Calculated properties

1. α-cristobalite SiO2(101) with 4.9 single silanols per nm², band of the O-H stretch of weakly hydrogen-bonded OH bonded to Si (the higher in wavenumber of 2 such; 2 modes per cell) at the reacting site before the step O-H* + SiMe3(NMe2) → O-SiMe3* + HNMe2, 1.6 nm² cell: HSE06-D3(BJ) mean length of the bonds involved in the stretch 0.960 Å
2. clean Si<sub>0.25</sub>Ge<sub>0.75</sub>(001)-2×1, band of the wag of BH2 bonded to Si (one mode per cell) at the reacting site after the step BH3(g) → BH2* + H* (at the two atoms of one dimer (bare Si and bare Si)), computational cell 2.5 nm² in area: rev-vdW-DF2 (remark: the product may have lower forms) harmonic frequency 814 1/cm
3. Na+In co-substituted rocksalt ZnO (cation-site fractions: 16.7% Na, 16.7% In), zero external stress, random alloy modelled by one Zn<sub>32</sub>Na<sub>8</sub>In<sub>8</sub>O<sub>48</sub> SQS: r²SCAN+rVV10 V/N<sub>cation</sub> 20.73 Å³
4. amorphous mixed oxide of indium, gallium and zinc in the atomic proportions 4:1:1, Ga atom (bonded to 4 O; to 5 O without the defect; 2.49 Å from the defect) at interstitial H (charge -1; as a hydroxyl; nearest metals Ga at 2.5 Å, Ga at 2.5 Å, In at 2.6 Å, In at 2.7 Å and In at 2.8 Å): HSE06 on r²SCAN geometries (remark: such values missed their lab check; a learned potential made the glass; the structure isn't a minimum in HSE06; metals trap two of the electrons, and in HSE06 such forms are almost never as stable as charge +1) C_Q (e²qQ/h) of ⁷¹Ga -25.0 MHz
5. S<sub>3</sub>SeZn<sub>4</sub> (space group P-43m), silicon substituting for zinc (Si<sub>Zn</sub>), ordered alloy: DD-RSH-CAM (remark: a charge may not be stable) transition level ε(0/-1) measured from the VBM 3.68 eV, transition level ε(0/-1) measured down from the CBM 0.03 eV
6. HCOOH* → CHOH* + O* on Mo(110) with 6.2 × 10¹⁴ O atoms/cm² present beforehand, slab area 1.12 × 10⁻¹⁴ cm² per cell: rev-vdW-DF2 (remark: this method missed its lab check on clean surfaces' barriers; the barrier may be too high, as the path starts above the reactants' lowest state) forward activation barrier from the adsorbed reactant 0.45 eV
7. breaking of the Ti-O bond in a cluster model of TiO<sub>2</sub>, Ti(OH)F<sub>2</sub>-OTi(OH)<sub>3</sub>, by HF with H<sub>3</sub>O⁺ participation in the aqueous phase, 3 additional explicit water molecules, 1 M preassociated etchant, incoming ligand binds to the metal first: LC-ωPBE-D3(BJ)/SMD//B3LYP-D4 (remark: this method missed its lab check; the metal has fewer neighbors than in many solids, so may react far more easily than its film; the metal may hold too few waters; ωB97M-V's barriers on metals are below measured ones; forms with a further bridge, which can be much lower, were left out) Δ‡G at 25 °C (greatest increase from the reactants or any preceding local minimum) 55.1 kJ/mol, common logarithm of the transition-state theory (TST) rate per bond per second with 1 molar pre-associated etchant at 25 °C 3.1
8. fluorinated monoclinic ZrO2(001), with 7.5 bridging F per nm², after replacing 5.6 O per nm² by 2 F each, 1.07 nm² cell: r²SCAN+rVV10 change in the vacuum level from the unmodified surface, with potentials aligned deep in the slab 1.20 eV
9. interstitial H near the interface of Al2O3 on cation-terminated In0.5Ga0.5As(001), 0.1 Å into the amorphous Al2O3 from interface 1, the upper cation-terminated (001) face of In0.5Ga0.5As against Al2O3, bonded to 1 O at charge +1, bonded to 1 O at charge -1, Fermi level at the VBM of In0.5Ga0.5As, against H2 molecules: HISS (remark: one site in one model; its depth differs with its charge; not checked against measurements) formation energy, charge state +1 -0.97 eV
10. β-Si<sub>3</sub>N<sub>4</sub>(0001) slab with 6.0 NH<sub>2</sub> and 6.0 NH surface sites per nm², reaction N-SiH(NMe2)2* + N → N-Si(NMe2)2* + NH (hydrogen abstraction by a radical; following N-H* + SiH(NMe2)3 → N-SiH(NMe2)2* + HNMe2; the grafted Si is bonded to one NH of the surface), simulation box cross-sectional area: 1.50 nm2: HSE06-D3(BJ)//r²SCAN+rVV10 (remark: not checked against measurements; no other adsorption site was searched) energy change on reactant adsorption (adsorbed minus separated) -0.09 eV
11. gas-phase addition WOF4 + SiCl(CH3)3 → W(Si(CH3)3(O))ClF4: r²SCAN-D4//ωB97X-D3(BJ) (remark: not checked against measurements) ΔH<sub>r</sub>(T = 298 K) -58.0 kJ/mol
12. product complex of the gas-phase ligand exchange Hf(N(CH3)2)3Cp + Si2H6 → HfH(N(CH3)2)2Cp + CH3N(CH3)SiH2SiH3, singlet spin state: ωB97X-D3(BJ) r(Si–N) for the bond made in the reaction 1.83 Å, Mayer bond order (MBO) of the Si–N bond created during the reaction 0.80
13. (001) face of monoclinic HfO<sub>2</sub>, reconstructed while bare and then modified by replacing O with 2 F at 0.9 per nm², recoil ejection of F from the surface, outermost F atom with 2 F-Hf bonds to the surface, 8.717 eV recoil along the outward surface normal, 1.06 nm² cell, 0 K, single trajectory: r²SCAN molecular dynamics (remark: the fragment may still share charge with the slab where its flight was stopped) local magnetic moment in the atomic spheres of the F at 5.85 fs 0.00 μB, local magnetic moment in the atomic spheres of the F at 12.29 fs 0.00 μB, local magnetic moment in the atomic spheres of the F at 18.37 fs 0.00 μB, local magnetic moment in the atomic spheres of the F at 26.67 fs 0.00 μB, local magnetic moment in the atomic spheres of the F at 36.1 fs 0.00 μB, local magnetic moment in the atomic spheres of the F at 46.57 fs 0.32 μB
14. amorphous In-Zn oxide (In:Zn = 2:1), O atom (of those within 4 Å) whose 1s level changes most at an O vacancy (charge 0): r²SCAN ΔSCF (remark: not checked against measurements; a learned potential made the glass; some sites may ionize in a larger cell; some sites aren't minima in HSE06; some sites include a lasting rearrangement of the glass) mean O 1s binding energy of 23 sites minus that of all O atoms in the defect-free film -0.10 eV, O 1s chemical shift with respect to the average O 1s binding energy in the defect-free film, lowest of 23 sites -0.92 eV, ΔBE(O 1s) relative to the O mean in the defect-free film (max of 23 sites) 0.40 eV, O 1s ΔBE spread (1σ over 23 sites) 0.29 eV, ΔE<sub>B</sub>(O 1s) relative to the O average in the defect-free film (mean of the 7 sites coordinated to 3 In) -0.25 eV, O 1s core-level shift (CLS) from the mean O 1s binding energy of the defect-free film, averaged over the 6 sites with 3 In and 1 Zn nearest neighbours 0.14 eV
15. theta-Al<sub>2</sub>O<sub>3</sub>, hydrogen-hydrogen pair (H<sub>i</sub>–H<sub>i</sub>), charge +1, spin 1/2, about C1 symmetry, nucleus: O with 3 Al at 1.74 to 1.83 Å, 2.46 Å from the atom with the most spin: DFT-HSE06 (remark: this charge is never the stable one) N<sub>p</sub>↑ − N<sub>p</sub>↓ in the atom's PAW sphere 0.032 electrons
16. amorphous indium-zinc oxide (1:5 In:Zn), Zn atom (bonded to 3 O; to 4 O without the defect; 1.70 Å from the defect) at an O vacancy (charge 0; the missing O was bonded to 1 In and 3 Zn; nearest metals Zn at 1.7 Å, Zn at 1.7 Å, Zn at 1.7 Å, In at 2.5 Å and In at 3.4 Å): DFT-r2SCAN (remark: not checked against measurements; a learned potential made the glass; with the core hole its sign may differ) Zn 1s binding energy shift without final-state effects, relative to the Zn average in the defect-free film 0.78 eV, initial-state Zn 1s core-level binding energy shift relative to the same atom in the defect-free structure 0.95 eV
17. missing O atom with N added, near the boundary of amorphous Al<sub>2</sub>O<sub>3</sub> on amorphous InGaZnO<sub>4</sub>, d<sub>int</sub> = 1.5 Å (in a-InGaZnO<sub>4</sub>, from interface #1): HISS (remark: one site in one model; the defect moves or rebonds away from this site; the same calculation in HSE06 missed its lab check) (+4/+1) charge transition level above the VBM of amorphous InGaZnO<sub>4</sub> 2.44 eV
18. A-La<sub>2</sub>O<sub>3</sub>, nitrogen substituting for oxygen (N<sub>O</sub>), total magnetic moment 1 μB for q = +4 and 2 μB for q = +3, metastable configuration at q = +4: HISS (remark: may be a broken-symmetry spin state; one charge is never the lowest (negative U); the host itself traps this carrier about as well; this method missed its lab check) transition level ε(+4/+3) measured from the VBM 0.72 eV, transition level ε(+4/+3) measured down from the CBM 5.17 eV
19. oxygen vacancy (V_O) close to the interface of arsenic-terminated GaAs(001) with Al<sub>2</sub>O<sub>3</sub>, in amorphous Al<sub>2</sub>O<sub>3</sub>, 2.2 Å from interface 1, where the upper (001) face of GaAs, terminated by As, meets Al<sub>2</sub>O<sub>3</sub>, with 4 bonds to Al: DFT-r2SCAN (remark: one site in one model; a metastable level in HSE06; a nearby site is lower; a lower state of another sort isn't counted; includes a wider rearrangement of the stack; not converged with the cell's size; a lower structure may be missing; the same calculation in HSE06 missed its lab check) ε(+2/+1) − E<sub>VBM</sub>, GaAs 0.07 eV
20. gas-phase reaction Ta(N(CH<sub>3</sub>)<sub>2</sub>)5 + N<sub>2</sub>H<sub>4</sub> → Ta(N(CH<sub>3</sub>)<sub>2</sub>)4(NH<sub>2</sub>NH) + HN(CH<sub>3</sub>)<sub>2</sub>: ωB97M-V//ωB97X-D3(BJ) Eckart transmission coefficient for the highest-energy transition state at 100 °C 3.5, Eckart transmission coefficient for the highest-energy transition state at 200 °C 2.2, Eckart transmission coefficient for the highest-energy transition state at 300 °C 1.7, Eckart transmission coefficient for the highest-energy transition state at 400 °C 1.5
21. clean Al(111), surface Al atom (bonded to 9 Al, and to B of the adsorbate; level with the adsorbate-free surface's top heavy atom; one of 2 alike) beside the adsorbed product of the step BCl3 → BCl2* + Cl*, adsorbed at an areal density of 0.91/nm²: RPBE ΔSCF on r²SCAN+rVV10 geometries (remark: its lab check passed, but had no case like this; the product may have lower forms) Al 2p3/2 core-level binding energy (CLBE, Fermi-level reference, aligned to one measured peak) 72.46 eV, Al 2p3/2 core-level shift with respect to the substrate line -0.19 eV
22. amorphous indium-gallium oxide (1:5 In:Ga), O atom (bonded to 3 Ga; 3.21 Å from the defect) at an O vacancy (charge 0; the missing O was bonded to 3 Ga; nearest metals Ga at 1.4 Å, Ga at 1.8 Å, Ga at 2.2 Å, Ga at 3.4 Å and Ga at 3.4 Å): DFT-r2SCAN (remark: such values missed their lab check; a learned potential made the glass) nuclear quadrupole coupling constant C_Q of ¹⁷O 5.28 MHz, EFG asymmetry parameter η 0.27
23. Al<sub>3</sub>Nb (space group I4/mmm), D022 structure, [111] tensile loading, all other stress components relaxed to zero: DFT-r2SCAN tensile modulus at low strain 275 GPa
24. C<sub>2</sub>H<sub>4</sub>* on Si-terminated HfSi(210) (cell axes b < c < a): r²SCAN+rVV10//rev-vdW-DF2 (remark: the same calculation in rev-vdW-DF2 missed its lab check on binding energies) harmonic free energy of adsorption at 10 Pa and 200 °C 0.23 eV, harmonic free energy of adsorption at 10 Pa and 300 °C 0.44 eV, harmonic free energy of adsorption at 10 Pa and 400 °C 0.66 eV
25. bare rutile SnO<sub>2</sub>(110), ordered monolayer of the sulfonic acid C18H38O3S (R-SO3H → RSO3* + H*, R = octadecyl, H* on a surface anion), coverage 2.33 molecules nm⁻², 1 per surface cell: optB88-vdW on rev-vdW-DF2 geometries (remark: this kind of calculation missed its lab check; sensitive to the slab's thickness; such changes were mostly too negative) work function shift ΔΦ on coating (vacuum-level step, excluding band bending) -1.19 eV
26. amorphous mixed oxide of indium, gallium and zinc in the atomic proportions 3:2:1, O atom (neighbours Ga at 1.88 Å (which has 4 O), Ga at 1.95 Å (5 O), In at 2.18 Å (6 O), Zn at 2.22 Å (5 O); 3.56 Å from the defect) at interstitial H (charge -1; as H on metal; nearest metals Ga at 1.6 Å, Zn at 1.8 Å, Ga at 2.9 Å, Ga at 3.2 Å and In at 3.4 Å): r²SCAN ΔSCF (remark: not checked against measurements; a learned potential made the glass; usually not the lowest form at this charge; without the cell's charged background, about 0.2 eV higher per unit of positive charge) ΔE<sub>B</sub>(O 1s) with respect to the pristine-film O average 0.25 eV
27. AsGa (space group F-43m), ordered alloy with nitrogen at a site fraction x = 1/8 on the arsenic sublattice, cell formula Ga<sub>8</sub>As<sub>7</sub>N, SG F-43m, charge 0, tensile axis [111], other σ<sub>ij</sub> = 0: DFT-r2SCAN tensile stress (true) at 1% extension 1.38 GPa, tensile stress (true) at 2.5% extension 3.43 GPa, tensile stress (true) at 3.8% extension 5.03 GPa, tensile stress (true) at 4.4% extension 5.78 GPa, tensile stress (true) at 5% extension 6.54 GPa, tensile stress (true) at 6.2% extension 7.51 GPa
28. amorphous Hf2Si2O5N2, reaction Si-O + H2 → Si-H + H-O of one molecule with one Si-O bond, at one 1.64 Å bond picked for a low transition state, with the attacked Si bonded to 3 O and 1 N, and the leaving O to 1 Si and 2 Hf at angles of 90° and 138° to the bond, in the product: r²SCAN+rVV10 (remark: a learned potential made the glass; other bonds change too; the attacked bond doesn't fully break) interatomic distance from the attacked Si center to the leaving-group O 1.78 Å, separation between the Si under attack and the incoming molecule's attacking H 1.60 Å, distance between the attacking H of the molecule and the transferred H 2.13 Å, distance between the leaving-group oxygen and the transferring hydrogen 0.97 Å
29. NbSi<sub>2</sub> (space group P6<sub>2</sub>22), interstitial gold diffusion: DFT-r2SCAN Au magnetic moment at the saddle point 0 μB, relaxation volume ΔV<sub>rel</sub> at the transition state 22.5 Å³, closest Au-Si contact in the saddle-point configuration 2.55 Å, closest Au-Nb contact in the saddle-point configuration 2.74 Å
30. Si-O bond hydrolysis of Si(OH)<sub>3</sub>-OH with NH<sub>3</sub> assistance in aqueous medium, 3 additional explicit H₂O, etchant at 1 mol L⁻¹, associative reaction path: DLPNO-CCSD(T)/CBS//B3LYP-D4 plus ωB97M-V/SMD solvation (remark: this method missed its lab check; the change with temperature is unreliable) log10 of the Eyring rate constant per bond (s⁻¹) at 80 °C and 1 M etchant 1.7
31. Ti3SiC2 (space group P63/mmc), V on Si's site: DFT-r2SCAN partial charge on vanadium from Bader analysis 0.06 e, magnetic moment on the V atom 1.54 μB, relaxation volume 4.2 Å³, minimum V-Ti distance 2.75 Å, minimum V-Si distance 2.84 Å
32. amorphous gallium-zinc oxide (2:1 Ga:Zn), O atom (bonded to 1 Ga and 2 Zn; 3.71 Å from the defect) at an O vacancy (charge 0; the missing O was bonded to 2 Ga and 1 Zn; nearest metals Zn at 1.3 Å, Ga at 1.6 Å, Ga at 2.8 Å, Ga at 3.2 Å and Ga at 3.5 Å): DFT-r2SCAN (remark: not checked against measurements; a learned potential made the glass; includes a lasting rearrangement of the glass; with the core hole its sign may differ) O 1s binding energy shift without final-state effects, relative to the O average in the defect-free film -1.12 eV, initial-state O 1s core-level binding energy shift relative to the same atom in the defect-free structure 0.25 eV